DFT results

W (Pm3̄n), solute Nb atoms; r2SCAN (remark: this method missed its lab check on differences between solutes); equilibrium activation energy for diffusion by the vacancy mechanism, relative to its most stable site: 6.88 eV
Nb (Im3̄m), solute Ca atoms; PBEsol on r²SCAN geometries (remark: the same calculation in r2SCAN missed its lab check on differences between solutes); equilibrium activation energy for diffusion by the vacancy mechanism, relative to its most stable site: 2.81 eV
Os (P63/mmc), dissolved Sb; PBEsol on r²SCAN geometries (remark: the same calculation in r2SCAN missed its lab check on differences between solutes); equilibrium activation energy for diffusion by the vacancy mechanism, relative to its most stable site: 6.01 eV
Re (P63/mmc), dissolved Ir; PBEsol on r²SCAN geometries (remark: the same calculation in r2SCAN missed its lab check on differences between solutes); equilibrium activation energy for diffusion by the vacancy mechanism, relative to its most stable site: 5.94 eV
Zr (P6₃/mmc), solute Au atoms; r2SCAN (remark: this method missed its lab check on differences between solutes); equilibrium activation energy for diffusion by the vacancy mechanism, relative to its most stable site: 3.06 eV
Hf (P63/mmc), dissolved Ti; r2SCAN (remark: this method missed its lab check on differences between solutes); equilibrium activation energy for diffusion by the vacancy mechanism, relative to its most stable site: 3.43 eV
Ag (Fm3̄m), solute Ir atoms; RPBE on r²SCAN geometries (remark: the same calculation in r2SCAN missed its lab check on differences between solutes); equilibrium activation energy for diffusion by the vacancy mechanism, relative to its most stable site: 2.02 eV
Al (Fm3̄m), solute Cu atoms; optB86b-vdW on r²SCAN geometries (remark: the same calculation in r2SCAN missed its lab check on differences between solutes); equilibrium activation energy for diffusion by the vacancy mechanism, relative to its most stable site: 1.08 eV